First-principles data

With DFT-r2SCAN, we obtain for antifluorite dimagnesium silicide (ε_biax = -2% in the (111) plane) a unit-cell parameter a of 6.261 Å, a density ρ of 2.076 g cm⁻³, a mean NN distance of 2.697 Å, a smallest first-neighbour distance of silicon of 2.697 Å, a largest Si–ligand distance in the first coordination shell of 2.755 Å and an out-of-plane strain normal to (111) of 0.828 %. In the lab, unstrained Mg2Si (Fm-3m) shows a density of 1.98 g/cm³ (300 K). In the lab, unstrained Mg2Si (β, cubic, Fm-3m) shows a = 6.351 Å (precipitate phase in Al-Mg-Si alloys).
With DFT-r2SCAN, we obtain for AuIn₃As₂Te₂ [P4̄m2] (under an applied pressure of 8 GPa) a unit-cell parameter a of 4.254 Å, a lattice constant c of 12.19 Å, a density ρ of 7.128 g cm⁻³, a mean NN distance of 2.585 Å, a smallest first-neighbour distance of indium of 2.559 Å and a largest In–ligand distance in the first coordination shell of 2.720 Å.
With DFT-r2SCAN, we obtain for SrTaO3 [Imma] a unit-cell parameter a of 5.691 Å, a b-axis lattice constant of 8.046 Å, a lattice constant c of 5.709 Å, a density ρ of 8.043 g cm⁻³ and a mean NN distance of 2.153 Å.
Calculations on InGa3P3Sb [Pm] with DFT-HSE06 yield a unit-cell parameter a of 7.036 Å, a b-axis lattice constant of 4.063 Å, a lattice constant c of 7.056 Å, a density ρ of 4.708 g cm⁻³, a mean NN distance of 2.428 Å and an interaxial angle β in the conventional cell of 109.6 °.
Calculations on MnNi₃Ga₂ [P3̄m1] with DFT-r2SCAN yield a unit-cell parameter a of 4.069 Å, a lattice constant c of 5.028 Å, a density ρ of 8.533 g cm⁻³, a mean NN distance of 2.455 Å, a smallest first-neighbour distance of nickel of 2.425 Å and a largest Ni–ligand distance in the first coordination shell of 3.037 Å.
With DFT-r2SCAN, we obtain for Ba₂SrLa₃Ca₆ [I4mm] (ε_biax = +1.5% in the (110) plane) a unit-cell parameter a of 6.205 Å, a lattice constant c of 29.14 Å, a density ρ of 3.019 g cm⁻³, a mean NN distance of 3.855 Å, a smallest first-neighbour distance of calcium of 3.715 Å and a largest Ca–ligand distance in the first coordination shell of 4.631 Å.
Calculations on ordered SnSe₀.₇₅Te₀.₂₅ [R3̄m] with DFT-PBEsol yield a unit-cell parameter a of 4.269 Å, a lattice constant c of 41.61 Å, a density ρ of 6.367 g cm⁻³, a mean NN distance of 2.997 Å, a smallest first-neighbour distance of selenium of 2.979 Å and a largest Se–ligand distance in the first coordination shell of 2.983 Å.
Calculations on ordered Mg₀.₂₅Hg₀.₂₅Zn₀.₅Se [I4̄2m] with DFT-r2SCAN yield a unit-cell parameter a of 5.819 Å, a lattice constant c of 11.89 Å, a density ρ of 5.541 g cm⁻³ and a mean NN distance of 2.505 Å.